Computed values

HSE06-D3(BJ)//r2SCAN+rVV10 with a CCSD(T) cluster correction gives the etch step (*O)3SiF + H2(g) → (*O)2SiHF + *OH (H2 breaking the Si-O back bond) on SiO2(101) surface in the α-cristobalite phase with a silanol number of 4.9 OH/nm² (single silanols) (cell area 1.63 nm²) (remark: not checked against measurements) an adsorption energy before reaction (negative if bound) of -0.07 eV and a reaction energy (from the separated reactants to the product) of 1.50 eV. RPBE//r2SCAN+rVV10 gives the etch step (*Si)Si(OH)3 + H2O(g) → *SiH + Si(OH)4(g) (H2O breaking the last Si-Si back bond; once the site has reacted with 2 H2O) on Si(100)-(2×1):H with one H on each dimer atom (1.18 nm² supercell) (remark: not checked against measurements) an adsorption energy before reaction (negative if bound) of -0.16 eV, a reaction energy (from the separated reactants to the separated products) of -1.63 eV, a reaction energy (from the separated reactants to the adsorbed products, before desorption) of -1.28 eV and a desorption energy of the gaseous product of -0.35 eV. rev-vdW-DF2//r2SCAN+rVV10 gives the reaction O-H* + MoF6 → O-MoF5* + HF (first ligand exchange) on hydroxylated α-Al2O3(0001) with 15.3 bridging OH/nm² (1.37 nm² supercell) (remark: not checked against measurements) an adsorption energy before reaction (negative if bound) of -0.63 eV, a reaction energy (from the separated reactants to the separated products) of -0.67 eV, a reaction energy (from the separated reactants to the adsorbed products, before desorption) of -1.32 eV and a desorption energy of the gaseous product of 0.65 eV. r2SCAN+rVV10 predicts that the reaction N-AlMe2* + NH3 → N-AlMe(NH2)* + CH4 (co-reactant's ligand exchange; following N-H* + AlMe3 → N-AlMe2* + CH4; the grafted Al is bonded to one N and one NH2 of the surface) on AlN(10-10) with Al-NH2 and N-H surface groups, one on each top Al and N atom (0.93 nm² supercell) (remark: not checked against measurements) has an adsorption energy before reaction (negative if bound) of -0.39 eV, a reaction energy (from the separated reactants to the separated products) of -0.51 eV, a reaction energy (from the separated reactants to the separated products, at the best site found) of -1.16 eV, a reaction energy (from the separated reactants to the adsorbed products, before desorption) of -0.73 eV and a desorption energy of the gaseous product of 0.22 eV. rev-vdW-DF2//r2SCAN+rVV10 predicts that the reaction Si2H6(g) → SiH3* + SiH3* (dissociative adsorption) at the two atoms of one dimer (bare Si and bare Si) on H-terminated Si0.25Ge0.75(001)-(2×1) apart from the reaction site (2.51 nm² supercell) (remark: not checked against measurements; one random arrangement of the alloy) has an adsorption energy before reaction (negative if bound) of -0.40 eV and a reaction energy (from the separated reactants to the product) of -2.39 eV. r2SCAN+rVV10 predicts that the reaction ZnEt2 → ZnEt* + Et* (dissociative adsorption) on unpassivated Cu(111) surface (0.88 nm² supercell) (remark: not checked against measurements) has an adsorption energy before reaction (negative if bound) of -1.17 eV and a reaction energy (from the separated reactants to the product) of -1.55 eV. RPBE//r2SCAN+rVV10 gives the ligand transfer F* + Al(C2H5)3 → C2H5* + AlF(C2H5)2, which hands C2H5 to a top Hf atom (originally bonded to 5 F and 3 O) on fluorinated (-111) facet of m-HfO2 carrying 18.3 F per square nanometre (1.31 nm² supercell) (remark: not checked against measurements; the starting site has a lower form; the surface is metastable, as it has a lower form) an adsorption energy before reaction (negative if bound) of 0.29 eV, a reaction energy (from the separated reactants to the separated products) of 0.40 eV, a reaction energy (from the separated reactants to the adsorbed products, before desorption) of -1.11 eV and a desorption energy of the gaseous product of 1.51 eV. rev-vdW-DF2//r2SCAN+rVV10 predicts that the etch step Cl2(g) → Cl (held as an anion, near the surface but with no covalent bond to it) + Cl (on the site's own Si and its neighbour Ge), with the surface's Si-Ge parted (the first reaction of Cl2 near the Si-Si back bond of (*Ge)(*GeCl)(*Si)SiCl) on 2×1-reconstructed Si0.5Ge0.5(100) surface, one Cl per dimer atom (1.22 nm² supercell) (remark: not checked against measurements; one random arrangement of the alloy) has an adsorption energy before reaction (negative if bound) of -0.19 eV and a reaction energy (from the separated reactants to the product) of -0.27 eV. rev-vdW-DF2//r2SCAN+rVV10 predicts that the reaction C2H2(g) → C2H2* (addition to dangling bonds; one C atom bonds to each site) at neighbouring atoms of two dimers in one row (bare Ge and bare Ge) on bare Ge(001)-2×1 surface (2.56 nm² supercell) (remark: not checked against measurements) has an adsorption energy before reaction (negative if bound) of -0.40 eV and a reaction energy (from the separated reactants to the product) of -0.08 eV. r2SCAN+rVV10 gives the etch step HF(g) → F (on 1 Ru) + H (on 1 O) (HF splitting its H-F bond, starting over Ru and O) on Ru(0001), with a quarter layer of O in hcp hollows (2×2) (1.01 nm² supercell) (remark: not checked against measurements) an adsorption energy before reaction (negative if bound) of -0.55 eV and a reaction energy (from the separated reactants to the product) of -0.45 eV. ωB97M-V//r2SCAN+rVV10 gives the reaction O-InMe2* + H2O → O-InMe(OH)* + CH4 (co-reactant's ligand exchange; following O-H* + InMe3 → O-InMe2* + CH4; the grafted In is bonded to one O and one OH of the surface) on hydroxylated cubic bixbyite In2O3(111) with 3.4 bridging OH groups per nm² (1.78 nm² supercell) (remark: not checked against measurements) an adsorption energy before reaction (negative if bound) of -1.05 eV, a reaction energy (from the separated reactants to the separated products) of -0.88 eV, a reaction energy (from the separated reactants to the adsorbed products, before desorption) of -1.08 eV and a desorption energy of the gaseous product of 0.20 eV. r2SCAN+rVV10 gives the reaction B2H6(g) → BH3* + BH3(g) (dissociative adsorption) at the two atoms of one dimer (bare Si and bare Si) on Si(001)-(2×1) with spectator H adatoms and a single Ga atom in the closest equivalent top-layer site without a direct bond to the reaction site (no Ga–H bond, A = 2.36 nm²) (remark: not checked against measurements) an adsorption energy before reaction (negative if bound) of -0.45 eV and a reaction energy (from the separated reactants to the separated products) of -0.16 eV. ωB97M-V//r2SCAN+rVV10 predicts that the etch step *Ge + *OH + HF(g) → *Ge-F + H2O(g) (HF turning OH into H2O; once the site has reacted with 1 HF) on GeO2 (rutile, P4₂/mnm, clean (110) surface) (1.07 nm² supercell) (remark: not checked against measurements; sensitive to the slab's thickness) has an adsorption energy before reaction (negative if bound) of -0.60 eV, a reaction energy (from the separated reactants to the separated products) of 1.54 eV, a reaction energy (from the separated reactants to the separated products, at the best site found) of 0.30 eV and a reaction energy (from the separated reactants to the adsorbed products, before desorption) of -0.59 eV. ωB97M-V//r2SCAN+rVV10 predicts that the ligand transfer F* + GeCl4 → Cl* + GeFCl3, which hands Cl to a top Al atom (originally bonded to 6 F) on α-AlF3(01-12) at its sixfold-coordinated site (1.92 nm² supercell) (remark: not checked against measurements) has an adsorption energy before reaction (negative if bound) of -0.71 eV, a reaction energy (from the separated reactants to the separated products) of 0.41 eV, a reaction energy (from the separated reactants to the adsorbed products, before desorption) of -0.97 eV and a desorption energy of the gaseous product of 1.37 eV. rev-vdW-DF2//r2SCAN+rVV10 gives the reaction H2 → H* + H* (dissociative adsorption) on bare TiN(100) (1.16 nm² cell) (remark: not checked against measurements) an adsorption energy before reaction (negative if bound) of -0.12 eV, a reaction energy (from the separated reactants to the product) of 0.72 eV and a reaction energy (from the separated reactants to the product, at the best site found) of 0.64 eV.